First-principles data

Crystal, Symmetry, Case, Theory, Remark, DOS near E_F (about ±0.2 eV) [states/eV per atom]
ZrPtGe (zirconium platinum germanide), "Pnma, #62", "(010) face, 7.9 Å thin film", DFT-PBEsol, -, 0.686
Ta2WMo2S10, Cm, "sheet, 2 layers", rVV10, -, 0.378
SrMgZn intermetallic, "P4/nmm, #129", "(001) face, 8.0 Å thin film", N12, doubtful, 0.784
Y3Sb2Te, -, "(10-10) film, about 11 Å thick ({211} on the underlying cubic axes)", DFT (r2SCAN), -, 0.586
ScTi2Ru3 intermetallic, "P4/mmm, #123", "(101) face, 11.7 Å thin film", HISS, -, 0.290
La2PdGa intermetallic, "P4/mmm, #123", "(110) face, 7.7 Å thin film", DFT (LDA), doubtful, 0.882
Y2TeSe, "P4mm, #99", "(110) face, 8.7 Å thin film", hybrid DFT (HSE06), -, 0.346
Ti2NbGe6 (titanium niobium germanide), -, "thin (001)-oriented layer, ~14 Å thick ({0001} of the parent hexagonal lattice), outermost Ti replaced by Zr", optB88-vdW, -, 0.531
WNi2 intermetallic, "P6/mmm, #191", "(10-10) face, 7.0 Å thin film", PBEsol+SOC, -, 1.035
Hf4PdCu intermetallic, "P4/mmm, #123", -, r2SCAN+D3(BJ)-ATM, -, 0.617
Ca4Mg intermetallic, "P-421c, #114", "(110) face, 5.0 Å thin film", vdW-DF2, doubtful, 1.207
Ba2AuCu intermetallic, -, "thin (11-20)-oriented layer, ca. 9 Å thick", vdW-DF-cx, -, 0.505